Formula & Space group & Method & Result \\
\hline
Rb2Na2MgZn3P4 & Fmm2 & DFT (r2SCAN) & ΔHf -0.6 eV/atom \\
CaPbTe2 & R-3m & DFT-PBEsol & static dielectric constant κ 27 \\